Computed values

- antipolar orthorhombic (Pbca) HfO2 with Ti on 12.5% of the cation sites, clamped to the polar phase's (111) plane at 0% biaxial strain, in its own lowest orientation, one quasi-random Hf28Ti4O64 cell: HSE06 on r2SCAN+rVV10 geometries (remark: not checked against measurements) energy referenced to the polar Pca21 film -6.4 meV per formula unit
- tetragonal ZrO2:Sn (P42/nmc, Sn at 6.25% of cations), film constrained in plane to the (111) net of the polar phase, biaxially strained by 0%, own lowest-energy orientation, alloy modeled by one Zr30Sn2O64 SQS: r2SCAN+rVV10 (remark: this method missed its lab check) energy referenced to the polar Pca21 film 26.1 meV per formula unit
- charge-compensated Al-doped HfO2, space group Pbcn (No. 60), 12.5% cation-site doping, 3.12% of O sites vacant, film constrained in plane to the (001) net of the polar phase, biaxially strained by 0%, own lowest-energy orientation, alloy modeled by one Hf28Al4O62 SQS: PBEsol (remark: not checked against measurements; a more distorted form of the stress-free polar phase is lower) energy referenced to the polar Pca21 film 32.5 meV per formula unit
- Ba-doped polar orthorhombic Hf0.5Zr0.5O2 (Pca2₁) with Ba on 6.25% of cation sites and charge-compensating vacancies on 3.12% of O sites, film constrained in plane to the (001) net of the polar phase, biaxially strained by 0%, own lowest-energy orientation, alloy modeled by one Hf15Zr15Ba2O62 SQS: r2SCAN (remark: not checked against measurements) energy referenced to the polar Pca21 film 0.0 meV per formula unit
- Sc-doped polar orthorhombic ZrO2 (Pca2₁) with Sc on 12.5% of cation sites and charge-compensating vacancies on 3.12% of O sites, film constrained in plane to the (001) net of the polar phase, biaxially strained by -2%, own lowest-energy orientation, alloy modeled by one Zr28Sc4O62 SQS: r2SCAN (remark: not checked against measurements; the polar phase is strongly distorted) energy referenced to the polar Pca21 film -23.5 meV per formula unit
- polar orthorhombic Hf0.5Zr0.5O2 (space group Pca2₁), film constrained in plane to the (011) net of the polar phase, biaxially strained by +2%, own lowest-energy orientation, alloy modeled by one Hf16Zr16O64 SQS: PBEsol (remark: not checked against measurements) energy referenced to the polar Pca21 film 0.0 meV per formula unit
- Hf0.5Zr0.5O2:Ti (Pca2₁, Ti on 12.5% of cation sites), film constrained in plane to the (001) net of the polar phase, biaxially strained by +2%, own lowest-energy orientation, alloy modeled by one Hf14Zr14Ti4O64 SQS: PBEsol (remark: not checked against measurements) energy referenced to the polar Pca21 film -12.2 meV per formula unit
- HfO2 + 6.25 at.% Ce (cation basis), orthorhombic Pbca, antipolar, film constrained in plane to the (001) net of the polar phase, biaxially strained by +1%, own lowest-energy orientation, alloy modeled by one Hf30Ce2O64 SQS: PBEsol (remark: not checked against measurements) energy referenced to the polar Pca21 film -14.0 meV per formula unit
- charge-compensated Gd-doped HfO2, space group Pbcn (No. 60), 6.25% cation-site doping, 1.56% of O sites vacant, film constrained in plane to the (111) net of the polar phase, biaxially strained by +2%, own lowest-energy orientation, alloy modeled by one Hf30Gd2O63 SQS: HSE06 on r2SCAN+rVV10 geometries (remark: not checked against measurements) energy referenced to the polar Pca21 film 21.6 meV per formula unit